Calculated properties

## Ga diffusion along the Σ11 (113)[1$\bar{1}$0] symmetric tilt grain boundary in fcc Ir
GGA-PBEsol results
remark: the same calculation in r2SCAN missed its lab check
ΔE$_{seg}$ (reference: most stable solute site in bulk Ir, negative = segregation favored): -0.36 eV